Computed values

Formula  Symmetry  Method  Result
Ag2AuCu5  #65  DFT (r2SCAN)  theoretical density 11.01 g/cc; average nearest-neighbor distance 2.636 angstrom; mean interatomic distance between gold and its 12 nearest neighbouring atoms 2.716 angstrom; mean interatomic distance between silver and its 12 nearest neighbouring atoms 2.692 angstrom
Bi3SbAs4Se4  #8  r2SCAN+D3(BJ)  theoretical density 6.902 g/cc; average nearest-neighbor distance 2.642 angstrom; lattice constant a 20.88 angstrom; length of lattice vector b 5.639 angstrom; cell length c 5.789 angstrom; cell angle beta (conventional cell) 105.6 degrees
Sr2Cu3S3O2  #44  DFT (r2SCAN)  theoretical density 4.626 g/cc; average nearest-neighbor distance 2.253 angstrom; lattice constant a 3.744 angstrom; length of lattice vector b 4.500 angstrom; cell length c 21.05 angstrom; mean interatomic distance between oxygen and its 2 nearest neighbouring atoms 2.103 angstrom
ZrTaW4  P63mc  DFT (r2SCAN)  theoretical density 15.56 g/cc; average nearest-neighbor distance 2.789 angstrom; lattice constant a 5.351 angstrom; cell length c 8.675 angstrom; mean interatomic distance between tantalum and its 16 nearest neighbouring atoms 3.162 angstrom; mean interatomic distance between zirconium and its 16 nearest neighbouring atoms 3.162 angstrom